crystal; system; method; remark; result
Si on Ga's site with added H near the interface of amorphous SiO2 on amorphous InGaZnO4 (model 2); 4.2 Å into the amorphous InGaZnO4 from interface 1; HSE06; "one site in one model; not checked against measurements"; "binding energy (positive if bound) relative to a free H atom (Fermi level at the VBM of amorphous InGaZnO4) 5.03 eV; binding energy (positive if bound) relative to a free H atom (Fermi level at mid-gap of amorphous InGaZnO4) 3.72 eV; binding energy (positive if bound) relative to a free H atom (Fermi level at the CBM of amorphous InGaZnO4) 2.41 eV"
O-deficient site (V_O) with added H close to the a-HfO2/a-SiO2 interface; 0.3 Å into the amorphous HfO2 from interface 1; HSE06; "one site in one model; a lower structure may be missing; not checked against measurements"; binding energy (positive if bound) relative to a free H atom (Fermi level at mid-gap of amorphous HfO2) 2.81 eV
vacant Ga site with added H near the interface between amorphous Al2O3 and the amorphous InGa3Zn2O8 beneath it; 2.2 Å into the amorphous InGa3Zn2O8 from interface 1; HSE06; "one site in one model; includes a wider rearrangement of the stack; not checked against measurements"; "binding energy (positive if bound) relative to a free H atom (charge +1 before and after) 4.80 eV; binding energy (positive if bound) relative to a free H atom (charge 0 before and after) 4.45 eV; binding energy (positive if bound) relative to a free H atom (Fermi level at mid-gap of amorphous InGa3Zn2O8) 4.45 eV"
an O vacancy with added H near the interface of amorphous Al2O3 on amorphous InGaZnO4; 1.6 Å into the amorphous InGaZnO4 from interface 2; HSE06; "one site in one model; includes a wider rearrangement of the stack; a lower structure may be missing; the passivant doesn't stay bonded at the defect; an unsure charge correction; its depth differs with its charge; not checked against measurements"; "binding energy (positive if bound) relative to a free H atom (Fermi level at the VBM of amorphous InGaZnO4) 5.34 eV; binding energy (positive if bound) relative to a free H atom (Fermi level at mid-gap of amorphous InGaZnO4) 4.03 eV; binding energy (positive if bound) relative to a free H atom (Fermi level at the CBM of amorphous InGaZnO4) 2.72 eV"